[rev-vdW-DF2//PBE0-D3(BJ)] gas-phase reaction Zn(C2H5)(hfac) → Zn(hfac) + C2H5, hfac: hexafluoroacetylacetonate (remark: not checked against measurements): reaction enthalpy at 298 K = 273.8 kJ/mol
[vdW-DF2] pyridine adsorbed on bare NiAl(110), molecular adsorption, coverage 1.08 nm⁻²: shortest N_ads–Al_surf bond distance = 2.14 angstrom
[HSE06-D3//r2SCAN+rVV10] acetic acid adsorbed on bare monoclinic WO3(001), molecular adsorption, coverage 0.92 nm⁻²: ΔE_ads (negative means binding) = -1.24 eV
[r2SCAN] cubic W [#229], Os replacing W at the peak of the γ-surface path for a 1/2[1-11] displacement on (110) (remark: not checked against measurements): E_seg at the site nearest the fault plane, negative for binding = -0.667 eV, change in fault energy per 1% of sites, estimated for a dilute random solid solution = -45.0 mJ/m²
[r2SCAN-D4//ωB97X-D3(BJ)] abstraction reaction TaF5 + H → TaF4 + HF in the gas phase (remark: the same calculation in ωB97M-V missed its lab check on activation energies; strong spin-orbit coupling is left out): activation enthalpy at 298 K relative to the separated reactants on the doublet surface = 50.7 kJ/mol
[scalar-relativistic LDA] an isolated pair of neutral Be and Ba atoms, lowest electronic state found, spin-unrestricted (remark: unlike r2SCAN's): number of spin-up minus spin-down electrons with the atoms 0.3 Å apart = 0.00, number of spin-up minus spin-down electrons with the atoms 0.6 Å apart = 2
[HSE06] zinc-blende BP [#216], O interstitial defect (O_i): shortest O–B separation, defect charge 0 = 1.38 angstrom
[ωB97M-V//ωB97X-D3(BJ)] gaseous GeMe2(dmae), name: (2-dimethylaminoethoxo)dimethylgermanium (remark: not checked against measurements): ionization energy (adiabatic) = 4.44 eV
[HSE06] monoclinic HfZrO4 [#7], Mg atom occupying a Hf lattice site (Mg_Hf), polar orthorhombic phase, Hf and Zr in alternate (001) planes, charge -1, spin 1/2, about C1 symmetry, nucleus: O with 2 Hf at 2.03 to 2.21 Å and 1 Zr at 2.17 Å, 2.6 Å from the atom with the most spin: isotropic hyperfine parameter a for ¹⁷O = -13.6 MHz, A_dip(¹⁷O) (A∥ = A_iso + 2A_dip) = -12.1 MHz, ¹⁷O NQCC = 1.91 MHz, EFG asymmetry parameter η = 0.66, spin density integrated over the atom's Voronoi cell = 0.068 electrons, site-projected net spin of s character (PAW sphere) = 0.002 electrons
[r2SCAN+rVV10] vacuum-separated HfO2 (011) slab containing 8 cation layers and constructed from the monoclinic structure (space group P21/c), 2 F in place of one O, substitution density 3 per 37 Å² on each surface (remark: not checked against measurements): γ_surf (mean of both faces, relative to the crystal and free HF and H2O at 0 K) = -0.69 J/m², excess energy over the bulk monoclinic (P21/c) polymorph and free HF and H2O molecules at 0 K = -200.4 meV per cation, reaction energy ΔEr of the pristine film with HF, releasing H2O, per O replaced by 2 F (negative if favourable) = -2.073 eV, absolute difference in E_vac between the top and bottom surfaces = 0.00 eV, ionisation potential shift relative to the clean slab (measured from the bulk valence band maximum, averaged over the two faces) = 3.39 eV
[PBE0-D3(BJ)//ωB97X-D3(BJ)] gas-phase dissociative ionization e⁻ + BMe(OEt) → B(OEt) + CH3⁺ + 2 e⁻ (remark: not checked against measurements): Eth (thermochemical, 0 K) = 12.60 eV
[HSE06-D3//r2SCAN+rVV10] B2H6 adsorbed on bare AlN(10-10), coverage 1.08 per nm², intact (remark: not checked against measurements; at best metastable, as a reacted form is lower in r2SCAN+rVV10): ΔE_ads (negative means binding) = -0.97 eV